Ti₂CrGe₆ in C222, #21 / DFT (r2SCAN) / magnetic moment: 0.00 μB/atom
CuBe₂Cl₆ in C2/c, #15 / r²SCAN+rVV10 / electron mass (along b): 8.3 m_e / electron mass (at 6° from a): 10 m_e